First-principles data

- substitutional Zn replacing the dangling-bond Al of the N3 back-bonded site near a Si3N4–polar Al0.25Ga0.75N interface, site in Al0.25Ga0.75N, distance to interface 1 = 0.7 Å, Al0.25Ga0.75N(0001) metal face next to Si3N4: TASK (remark: one site in one model; shallow levels aren't counted) equilibrium defect charge state across the full band gap of Al0.25Ga0.75N 0.00 e
- Se_N at an interfacial N dangling bond with three Ga back-bonds in Al2O3/Al0.25Ga0.75N(0001), Al2O3/Al0.25Ga0.75N interface 2, nitrogen-polar (000-1) orientation of the Al0.25Ga0.75N, 1.2 Å into the Al0.25Ga0.75N: HISS (remark: one site in one model; shallow levels aren't counted) equilibrium defect charge state across the full band gap of Al0.25Ga0.75N 0.00 e